Ta3NbRu12 (Im-3m) by revTPSS (remark: doubtful: it includes the strain energy of another functional's geometry) -> mixing energy relative to NbRu₃ and TaRu₃ in the Pm-3m structure -0.596 meV atom⁻¹
ScZrRuCo(110) surface (P4mm), d_slab = 9.0 Å by MACE-MPA-0 (machine-learned potential) -> surface energy per unit area 1.74 J/m2
β-lead(II) oxide (Pbcm), Re_Pb, 1 out of 16 by HSE06 (remark: doubtful: it includes the strain energy of another functional's geometry) -> substitutional energy 2.37 eV
AuAgSb (F-43m), (110) surface, 4.5 Å film by HSE06 -> computed bandgap energy 0.00 eV
MgTiAu₄(010) surface (Cmmm), d_slab = 17.2 Å by PBEsol -> electronic density of states near the Fermi level (within about 0.2 eV) 0.559 states/eV per atom
Ag₄Cu(100) surface (P4/nmm), d_slab = 8.6 Å by HSE06 -> computed bandgap energy 0.00 eV
Sr₄RhAg₂ (C2/m) by r2SCAN -> unit-cell parameter a 15.99 Å, cell parameter along the b axis 4.602 Å, length of lattice vector c 6.590 Å, mass density 4.711 g cm⁻³, ⟨dNN⟩ 2.928 Å, angle between the a and c axes of the conventional cell 103.4 degrees
Mg3IrCu2 (P-3m1) by LDA (remark: doubtful: it includes the strain energy of another functional's geometry) -> E_f -0.18 eV/atom
TlInF₃(010) surface (C2/m), d_slab = 8.7 Å by LDA -> electron affinity χ 3.72 eV
strontium iron niobate(010) surface (P2₁/c), d_slab = 5.6 Å by HSE06 (remark: not the ground state) -> max. atomic spin moment ms 3.904 μB
CrRu2 (Pnma), (100) surface, 5.1 Å film by r2SCAN -> electronic density of states near the Fermi level (within about 0.2 eV) 1.108 states/eV per atom
MgY₂S₃, thin film exposing the (100) face, approximately 8 Å thick, {110} in cubic notation by HSE06 -> electronic density of states near the Fermi level (within about 0.2 eV) 0.244 states/eV per atom
MgZr3 (Fmmm) by OFR2 -> electronic density of states near the Fermi level (within about 0.4 eV) 0.983 states/eV per atom
tetragonal perovskite barium titanate, Mg_Ti, Mg doping level: 25% by LDA+U -> net spin magnetic moment per cell 1.901 μB, max. atomic spin moment ms 0.182 μB
AuAgIn, (001) film, about 9 Å thick, with Sn for the outermost Au by HSE06 (remark: doubtful) -> work function Φ 4.07 eV
Y₂Sb(100) surface (P4/nmm), d_slab = 4.4 Å by r2SCAN+SOC -> work function Φ 3.27 eV
Sc₃Mo₄(100) surface (I4/mmm), d_slab = 6.3 Å by HISS -> computed bandgap energy 0.00 eV
Sc7InN8 (P4/mmm) by HSE06 -> unit-cell parameter a 3.186 Å, length of lattice vector c 18.07 Å
PbSn₄S₅ (I4), neutral V_S (next to 1 Pb and 5 Sn), 30-atom simulation cell by HSE06 (remark: doubtful: the cells may differ in a second way, such as a distortion that only some of them made, so their differences needn't come from the stated change) -> computed widest DOS gap near the Fermi level EF 0.422 eV, computed energy gap between occupied and unoccupied states 0.422 eV
tungsten ditelluride (P-6m2), freestanding sheet, 2L by vdW-DF-cx (remark: doubtful) -> conduction-band effective mass 0.34 m₀
Al3In2P3Sb2 (Imm2) by AK13 (remark: doubtful) -> conduction-band effective mass 0.29 m₀
ordered LaPt₂Ga₁.₅Al₀.₅ (P-4m2), Ba_La, 1 out of 8 by r2SCAN -> substitutional energy 1.28 eV
Au₅Al₂ (P-1) by rMS-RPBEl -> electronic density of states near the Fermi level (within about 0.4 eV) 0.279 states/eV per atom
KInBr3 (P-3), Tl substituting for In (site 2 of 2), 1 in 8 by PBEsol -> substitutional energy 0.75 eV